CoIrCl6 (space group C2), sheet, 2 layers by DFT (LDA) → electron affinity (EA) 5.59 eV
CdGeBr₄Cl₂, 2D slab by HSEsol → electron affinity (EA) 5.00 eV
Mo4Se5S3 (space group Cm), sheet, 1 layer by DFT (LDA) (remark: doubtful) → electron affinity (EA) 4.18 eV
AgInGe₂O₆ (space group R3̄), (112̄0)-oriented surface, 7.8 Å thin film by AM05 → electron affinity (EA) 5.24 eV
LiBeBO₃ (space group P1̄), (0 1 0)-oriented surface, 7.9 Å thin film by DFT-PBEsol → electron affinity (EA) 1.57 eV
SrCuSb (space group P6₃/mmc), (112̄0)-oriented surface, 4.5 Å thin film by DFT (r2SCAN) → electron affinity (EA) 2.62 eV
zinc-blende carborundum, (1 1 0)-oriented surface, hydrogen-terminated film, 10.8 Å thick by DFT (r2SCAN) → electron affinity (EA) 3.07 eV
LaSi2TaO8 (space group I-4m2), (100) surface, 6.9 Å film by DFT-PBEsol → electron affinity (EA) 4.00 eV
NaAgBi₂Cl₈, 2D slab by DFT-PBEsol → electron affinity (EA) 4.65 eV
ordered ZnS₀.₆Se₀.₂Te₀.₂ (space group Imm2), (0 1 0)-oriented surface, 5.9 Å thin film by HSEsol → electron affinity (EA) 3.43 eV
anatase-type zirconium oxide, (1 1 0)-oriented surface, 7.0 Å thin film by DFT (LDA) → electron affinity (EA) 2.86 eV [experiment: ZrO2 (phase not stated): electron affinity 2.07 eV]
germanium carbide, 2D slab by DFT-PBEsol → electron affinity (EA) 2.90 eV
Al₄GeO₈ (space group C2/m), (0 0 1)-oriented surface, 7.6 Å thin film by DFT (r2SCAN) → electron affinity (EA) 4.68 eV
beta-germanium(IV) nitride, (0001)-oriented surface, 7.7 Å thin film by DFT-PBEsol → electron affinity (EA) 5.14 eV
3R-MoSSe (space group R3m), 2D slab, 2 ML by DFT (LDA) (remark: doubtful) → electron affinity (EA) 3.83 eV
zinc tungsten oxide, film with its surfaces parallel to the (001) planes, ≈7-Å-thick layer by DFT-PBE → electron affinity (EA) 5.38 eV
Sn₂PtSSe₅ (space group Cm), 2D slab, 2 ML by DFT (r2SCAN) (remark: doubtful) → electron affinity (EA) 5.06 eV
ordered AlP₀.₂As₀.₈ (space group I4̄), (1 0 0)-oriented surface, 8.9 Å thin film by DFT-PBEsol → electron affinity (EA) 4.62 eV
Zn₃SSe₂ (space group Cmc2₁), (1 0 0)-oriented surface, 5.9 Å thin film by HSE06@PBE → electron affinity (EA) 3.25 eV
stishovite (silicon dioxide), (1 0 0)-oriented surface, 8.5 Å thin film by DFT-PBEsol → electron affinity (EA) 4.09 eV [experiment: SiO2 (phase not stated): electron affinity 0.9 eV]
ordered BiSbSe₀.₅S₁.₅Te (space group Pm), 2D slab, 2 ML by PBE+D3(BJ) (remark: doubtful) → electron affinity (EA) 4.67 eV
GeSc₂S₄ (space group I4̄m2), (1 0 0)-oriented surface, 5.2 Å thin film by DFT-PBEsol → electron affinity (EA) 4.07 eV
GeP (space group C2/m), sheet, 1 layer by PBE+D3(BJ) → electron affinity (EA) 3.97 eV
CdBrI (space group P3m1), 2D slab, 2 ML by r2SCAN+rVV10 (remark: doubtful) → electron affinity (EA) 4.12 eV